First-principles data

Task: estimate the rev-vdW-DF2 result for the band of the twist of CH2 bonded to C and N (mixed with the rock of CH3 bonded to C; the lower in wavenumber of 2 such; one mode per cell) at the reacting site after the step O-H* + Hf(NEtMe)4 → O-Hf(NEtMe)3* + HNEtMe on Si(100)-(2×1):H,OH (one of each per dimer, OH at the same end of every dimer in a row) (1.2 nm² cell) (remark: the product may have lower forms).
Answer: harmonic frequency 1254 cm^-1

Q: What does DFT-LDA give for Si-doped monoclinic ZrO<sub>2</sub> (P21/c) with 6.25% of cation sites substituted (stress-free, one quasi-random Zr30Si2O64 cell)?
A: The mean static dielectric constant at fixed strain is 18.5, the lowest principal static κ at fixed strain is 16.0, the intermediate principal component of the static permittivity tensor (clamped) is 18.8 and the ε<sub>max</sub>^S (static, largest principal value) is 20.6.

Q: What does one-shot HSE06 on r2SCAN+rVV10 orbitals and geometries give for a substrate-free HfO<sub>2</sub> film 6 cation layers thick, cut parallel to the (001) plane of the monoclinic P21/c crystal (with 1 NH3 taken up on each face per 26 Å² cell) (remark: not checked against measurements; sensitive to the arrangement of H; the k-mesh can miss a band edge)?
A: The EA (bulk band edge, higher-vacuum-level surface) is 1.50 eV and the EA (bulk band edge, lower-vacuum-level surface) is 1.33 eV.

Task: estimate the ωB97M-V/C-PCM//B3LYP-D4 result for the aqueous cleavage of the Si-O bond of Si(C2H5)(OH)2-OSiH3 (a cluster model of a low-k film or a silane's monolayer) by water (helped by H3PO4) (3 further explicit waters, etchant at 1 mol/L, an alternative to the lowest path found, associative path) (remark: this method missed its lab check).
Answer: Δ‡G at 25 °C (greatest increase from the reactants or any preceding local minimum) 107.9 kJ mol⁻¹